Simulation summary

HSE gives SrCaGe$_{2}$N$_{2}$ in P2$_{1}$/m, no. 11 (2 + 2 superlattice) a density of states within about 0.4 eV of the Fermi level of 0.157 states/eV per atom.
r2SCAN+rVV10 gives a freestanding sheet of CaTlSCl a calculated smallest direct gap of 3.613 eV.
HSE predicts that Fe$_{3}$CuBi$_{2}$Sb$_{2}$Te$_{4}$ in Pm, no. 6 (1 + 1 superlattice) (remark: not the ground state; doubtful: it includes the strain energy of another functional's geometry) has a formation energy of 0.0 eV/atom.
MACE-MPA-0 (machine-learned potential) gives Ag2CuNiIn4 in P-6m2 (1 + 1 superlattice) a bulk modulus of 63 GPa.
GGA-PBEsol gives In$_{4}$TeS in Cm, no. 8 (1 + 1 superlattice) a density of 6.298 g/cm³, a mean distance to the nearest neighbour of 2.813 Å, a lattice constant a of 12.67 Å, a lattice constant b of 4.104 Å, a lattice constant c of 6.278 Å and a β of the conventional cell of 91.86 °.
r2SCAN+rVV10 gives MoNi$_{3}$Cu$_{2}$Pd$_{2}$ in Pmm2, no. 25 (1 + 1 superlattice) a calculated band gap of 0.0 eV.
PET-MAD-S 1.6 (machine-learned potential) predicts that Ta$_{5}$V$_{5}$Ru$_{2}$ in Pmmm, no. 47 (1 + 1 superlattice) has a volume of 15 Å³/atom.
WC predicts that LaScAg2Cd2P4 in P3m1 (1 + 1 superlattice) has an electron effective mass of 0.46 m_e.
HSE12s gives In$_{2}$SeS in P4/mmm, no. 123 (3 + 3 superlattice) a volume of 24 Å³/atom.
BEEF-vdW predicts that Zr2TiSnS2Se6 in Cm (1 + 1 superlattice) has a density of states within about 0.4 eV of the Fermi level of 0.176 states/eV per atom.
WC predicts that LaNb2Si2C in P4/mmm (remark: doubtful: it includes the strain energy of another functional's geometry) has a formation energy of -0.6 eV/atom.
PET-OMat-S+D3(BJ) (machine-learned potential) predicts that Cs$_{2}$LuScTe$_{4}$ in R$\bar{3}$m, no. 166 (1 + 1 superlattice) has a formation energy of -1.3 eV/atom.
SOGGA predicts that BaMgSbH in P4/nmm has an electron effective mass of 0.42 m_e.
SCAN+rVV10 predicts that PdAg2Se in Cmcm (remark: doubtful: it includes the strain energy of another functional's geometry) has a formation energy of -0.1 eV/atom.
r²SCAN predicts that MgPb$_{2}$SnSe$_{4}$ in C2/m, no. 12 has a calculated band gap of 0.6 eV.
GGA-PBEsol gives Mn$_{2}$Al$_{4}$GaGe in P$\bar{6}$m2, no. 187 (1 + 1 superlattice) a density of states within about 0.4 eV of the Fermi level of 0.698 states/eV per atom, a spin polarisation near the Fermi level of -27.15 % and a largest spin moment on one atom of 0.925 μB.
GGA-PBEsol gives V$_{4}$InGaC$_{2}$ in P$\bar{6}$m2, no. 187 (1 + 1 superlattice) a volume of 12 Å³/atom.
r²SCAN gives SrCaTi$_{2}$O$_{6}$ in P4/mmm, no. 123 (2 + 2 superlattice) a volume of 12 Å³/atom.
HSE06+D3(BJ) predicts that TiSnSe$_{4}$ in C2/m, no. 12 (remark: doubtful: it includes the strain energy of another functional's geometry) has a formation energy of -0.8 eV/atom.
PBEsol+DMFT predicts that Hf$_{2}$MnNi$_{2}$ in Immm, no. 71 has a largest lasting moment of a d shell in the paramagnet of 2.999 μB and a largest instantaneous moment of a d shell of 3.277 μB.
r²SCAN gives Mg2Cd4S4TeSe in Cm an electron effective mass of 0.18 m_e.
r²SCAN predicts that Cu10AlIn in P-62m (1 + 1 superlattice) has a density of 8.620 g/cm³, a mean distance to the nearest neighbour of 2.557 Å, a lattice constant a of 4.509 Å, a lattice constant c of 8.503 Å, a mean distance from Al to its 12 nearest neighbours of 2.590 Å and a mean distance from In to its 12 nearest neighbours of 2.643 Å.
mTASK predicts that Bi2TaNbO8 in P2 (1 + 1 superlattice) has a hole mass (harmonic mean over directions) of 0.842 m_e.
TASK gives Al$_{2}$S$_{2}$Te in I4$_{1}$md, no. 109 a hole mass (harmonic mean over directions) of 2.047 m_e and a median energy of the optical transitions of 7.597 eV.